amorphous In-Ga-Zn-O (In:Ga:Zn = 1:1:2), O atom (bonded to 3 In and 1 Zn; 3.89 Å from the defect) at interstitial H (charge -1; as a hydroxyl; nearest metals Zn at 2.3 Å, Zn at 2.4 Å, In at 2.5 Å, Zn at 2.8 Å and Zn at 3.1 Å) by HSE06 on r2SCAN geometries (remark: such values missed their lab check; a learned potential made the glass; metals trap two of the electrons, and in HSE06 such forms are almost never as stable as charge +1) -> C_Q (e²qQ/h) of ¹⁷O -3.06 MHz
bare Mo(110), reaction Mo(MeCp)(CO)2(NO) → O* + C8H7MoNO2* (Mo(MeCp)(CO)2(NO) = dicarbonyl(methylcyclopentadienyl)(nitrosyl)molybdenum) at a full inhibitor layer of acetic acid (bound by AcOH → C2H3O* + O* + ½ H2; 3.9 per nm²), 1.54 nm² cell, gas at 10 Pa by transition-state theory on optB88-vdW//r2SCAN+rVV10 (remark: not checked against measurements; from a constrained structure, not a true saddle; with estimated vibrations) -> log10 of net reaction events per site per second at 150 °C, disregarding competing reactions 4.2, log10 of net reaction events per site per second at 250 °C, disregarding competing reactions 4.2, log10 of net reaction events per site per second at 350 °C, disregarding competing reactions 4.1
subsurface interstitial F under the Al/Ni-terminated NiAl(110) surface, 1.4 F atoms/nm², most stable site 2.15 to 4.3 Å deep by rev-vdW-DF2 (remark: this method missed its lab check on pure metals; reference state: has an imaginary mode, so a lower structure may lie near) -> E − E(F on surface) 3.38 eV
binding of neutral C₅H₉NO₄ to [Ti(OH)₄(H₂O)₂] in water yielding [Ti(C₅H₇NO₄)(OH)₂(H₂O)] and 3 H₂O, ligand, in any protonation state: L-glutamate by r2SCAN-D4/SMD//B3LYP-D4 with no outer waters (remark: not checked against measurements, and ωB97M-V/SMD's mean absolute error on binding constants is 8.1 log units) -> common logarithm of the reaction equilibrium constant at 25 °C 7.7
(001) silicon with Al₂O₃ over an interlayer of SiO₂, O atom (bonded to 2 Si at 1.62 to 1.63 Å with an angle of 124°; 1.7 Å into the amorphous SiO2 from the SiO2/Al2O3 interface nearest the channel's upper face) in a stack by PBEsol ΔSCF on HSE06 geometries (remark: atoms' shifts narrowly missed their lab check; one small model of the interface) -> ΔBE(O 1s) vs. the interior mean of the a-SiO₂ on the channel's top surface -0.16 eV, initial-state contribution to the O 1s core-level shift relative to the mean line position inside the amorphous SiO₂ on the upper face of the channel -0.19 eV, screening contribution to the O 1s binding-energy shift, referenced to the average inside the amorphous SiO₂ on top of the channel 0.03 eV
the reaction Ni(CH2CHCH2)2(g) + 2 SiH4(g) → NiSi2(s) + 2 CH3CHCH2(g) + 3 H2(g) by ωB97M-V with measured sublimation enthalpies and rev-vdW-DF2's formation energy of the solid (remark: this method missed its lab check) -> heat of reaction at 298 K (ΔH) -3.65 eV
V₂N (P-31m, trigonal), Hᵢ diffusion, at the highest-energy saddle point for 3D diffusion, H coordinated by 4 V and 3 N by r2SCAN -> closest H-V contact 1.65 Å, closest H-N contact 1.97 Å, d(H–nearest ideal V site) 1.61 Å, H jump distance 2.60 Å
monoclinic HfO₂ (P2₁/c, monoclinic), Feᵢ defect, charge +1, spin 3/2, about Ci symmetry, nucleus: O with 1 Fe at 2.01 Å and 3 Hf at 2.09 to 2.18 Å, 2.01 Å from the atom with the most spin, mean of 2 alike by r2SCAN on HSE06 geometries (remark: in a test radical the isotropic part was over 25% off the all-electron value) -> ¹⁷O Fermi contact term -11.1 MHz, uniaxial hyperfine constant b of the oxygen-17 nucleus (A∥ = a + 2b) -2.03 MHz
Al₂O₃ (R-3c, rhombohedral), corundum structure, uniaxial tension along [10-1-1], all other stress components relaxed by RPBE -> true tensile stress at 10% strain 15.3 GPa, true tensile stress at 11.2% strain 14.9 GPa, true tensile stress at 12.5% strain 14.4 GPa
neutral B atom interacting with a neutral Ni atom in vacuum, most stable electronic state found, E = 0 for the dissociated atoms by scalar-relativistic LDA (remark: not checked against measurements) -> interaction energy at a separation of 0.35 Å 785.9 eV, interaction energy at a separation of 0.4 Å 560.8 eV, interaction energy at a separation of 0.45 Å 408.4 eV, interaction energy at a separation of 0.5 Å 298.7 eV, interaction energy at a separation of 0.6 Å 158.9 eV, interaction energy at a separation of 0.7 Å 83.89 eV
polar o-phase (Pca21) ZrO₂ (110) film with 8 layers of metal ions and vacuum on both sides, peroxide-type oxygen adsorption on both sides, 3 O per side per 37 Å² cell, polar c-axis by r2SCAN+rVV10 (remark: not checked against measurements) -> mean bond length of peroxide O bound to 3 cations (at the surface) 2.18 Å, mean Bader charge of peroxide O bound to 3 cations (at the surface) -0.80 e
oxygen vacancy near the a-Al₂O₃/a-InGaZnO₄ interface, z = 5.1 Å into a-Al₂O₃ (z = 0 at interface 2), bonding neighbors: 3 Al by HISS (remark: one site in one model; one charge is only metastable; the same calculation in HSE06 missed its lab check) -> E(+1/0) − EV, with EV of amorphous InGaZnO₄ 3.79 eV
α-cristobalite SiO₂(101) slab with single (Q3) silanols at a coverage of 4.9 nm⁻², Si atom (in C4H12NSi; bonded to 2 H and N, and to O of the surface) of the adsorbed product of the step O-H* + SiH2(NHtBu)2 → O-SiH2(NHtBu)* + tBuNH2, surface coverage 0.61 nm⁻² by PBEsol ΔSCF on r2SCAN+rVV10 geometries (remark: not checked against measurements; the product may have lower forms) -> core-level Si 2p3/2 binding-energy shift (relative to Si bonded to 2 H and 2 N in gaseous SiH2(NHtBu)2) 1.06 eV
MgO (Fm-3m, cubic), Mg knock-on, PKA coordinated by 6 O, 184-atom supercell, 0 K, recoil direction [-1 -0.15 0.14], 12° from the direction to a bonded neighbor, impact parameter 0.4 Å with the O atom 2.0 Å ahead by r2SCAN molecular dynamics (remark: this method missed its lab check in oxides) -> TDE for any surviving defect 77.5 eV, threshold displacement energy for Frenkel pair formation (not necessarily involving the struck atom) 77.5 eV
gaseous ZrCl3(OCH2CF3), name: trichloro(2,2,2-trifluoroethoxo)zirconium by binary-encounter-Bethe (BEB) theory on Hartree-Fock orbitals with an ωB97M-V threshold (remark: not checked against measurements; Hartree-Fock's electronic state may differ from DFT's) -> total ionization cross section at an incident electron energy of 100 eV 19.0 Å², total ionization cross section at an incident electron energy of 200 eV 16.0 Å², total ionization cross section at an incident electron energy of 500 eV 9.86 Å², total ionization cross section at an incident electron energy of 1000 eV 6.10 Å²
ligand exchange [Co(H₂O)₆]²⁺ + C₆H₄NO₂⁻ ⇄ [Co(C₆H₄NO₂)(H₂O)₄]⁺ + 2 H₂O in aqueous medium, ligand, in any protonation state: picolinate by LC-ωPBE-D3(BJ)/SMD//B3LYP-D4 with no outer waters (remark: the same calculation in ωB97M-V/SMD missed its lab check; the method's mean absolute error on like measurements is 8.8 log units) -> decadic logarithm of the complexation constant at 25 °C 14.6
hexagonal wurtzite AlN containing scandium on 41.7% of cation sites, arranged as whole columns along [0001], free of stress, Al₂₈Sc₂₀N₄₈ per cell, coherent 180° polarization switching through the hexagonal layered form by PBEsol (remark: the same calculation in r2SCAN+rVV10 missed its lab check; real films switch at far lower fields) -> forward-switching intrinsic Ec, from the steepest gradient of the energy–polarization path 7.2 MV/cm, theoretical intrinsic coercivity from the steepest slope of the polarization-reversal path, backward 7.2 MV/cm
W(110) surface reaction C₆H₆* + O* → c-CCHCHCHCHCH* + OH* by harmonic transition-state theory on r2SCAN+rVV10//rev-vdW-DF2 (remark: the same calculation in rev-vdW-DF2 missed its lab check on barriers) -> common logarithm of the rate constant of the forward reaction in s⁻¹ per site, at 200 °C and unit coverages -3.1, common logarithm of the rate constant of the forward reaction in s⁻¹ per site, at 300 °C and unit coverages -0.3, common logarithm of the rate constant of the forward reaction in s⁻¹ per site, at 400 °C and unit coverages 1.7, log10 of the backward rate constant in site⁻¹ s⁻¹ at 300 °C and unit coverages 11.0
first transition state in the aqueous cleavage of the Si-N bond of SiF3-N(SiH3)2 (a cluster model of silicon nitride) by NH2OH (by its O), 3 further explicit waters, etchant at 1 mol/L, associative path; at this point: Si-O forms and H transfer by B3LYP-D4/C-PCM -> Si–N distance to the leaving group 1.688 Å, imag. freq. (abs. value) 100 cm-1, incipient Si–O bond length 2.456 Å, angle between the forming bond and the leaving-group bond 86 degrees
CH₃OH* → CH₂OH* + H* on Rh(111) already carrying 3.0 × 10¹⁴ CH₂CHCH₂/cm², in-plane cell area 1.01 nm² by RPBE//rev-vdW-DF2 -> reverse activation barrier from the separately adsorbed products 0.62 eV
SrPd5 (P6/mmm) by RPBE + Boltzmann transport (remark: the same calculation in r2SCAN missed its lab check) -> electron mean free path in the a direction at 295 K, as the ρλ product over the electron-phonon resistivity 5.59 nm, electron mean free path λ along c at 295 K, from the ρλ product and the phonon-limited resistivity 4.07 nm, current-weighted electron mean free path along the a axis at 295 K 6.87 nm, current-weighted electron mean free path along the c axis at 295 K 4.70 nm
zinc-blende GaAs, V(Ga) defect, charge 0, spin 3/2, about C3v symmetry, nucleus: Ga with 4 As at 2.45 to 2.47 Å, 4.63 Å from the atom with the most spin, mean of 6 alike by HSE06 (remark: the isotropic part lacks core polarization) -> gallium-69 contact hyperfine constant -10.3 MHz, ⁶⁹Ga anisotropic hyperfine parameter b (A∥ = a + 2b) 2.64 MHz
(0001)-oriented wurtzite-phase ZnO, surface-hydroxylated to 5.6 bridging OH groups/nm², Zr atom (in Cl3Zr; bonded to 3 Cl, and to 2 O of the surface) of the adsorbed product of the step O-H* + ZrCl4 → O-ZrCl3* + HCl, surface coverage 0.92 nm⁻² by HSE06 ΔSCF on r2SCAN+rVV10 geometries (remark: its lab check passed, but had no case like this; the slab has an unscreened polarization field; the slab's own field lowers the top's lines by roughly 0.2 eV against the substrate's; its calibration, in a metal, may not carry over; the product may have lower forms; less sure, as electrons probably drifted into a level that the hole pulls down; less sure for a transition metal in a compound) -> Zr 3d5/2 core ionization energy (relative to the vacuum level of the surface with no adsorbate, calibrated using one experimental peak) 184.75 eV
reaction Cu(cod)* → Cu* + cod* on Al-terminated θ-CuAl2(001), cod: 1,5-cyclooctadiene by harmonic transition-state theory on r2SCAN+rVV10//rev-vdW-DF2 (remark: the same calculation in rev-vdW-DF2 missed its lab check on barriers; the saddle has no imaginary mode on a rigid slab; the surface itself rearranges) -> log10 of the rate constant of the forward reaction in s⁻¹ at 200 °C 4.6, log10 of the rate constant of the forward reaction in s⁻¹ at 300 °C 6.1, log10 of the rate constant of the forward reaction in s⁻¹ at 400 °C 7.2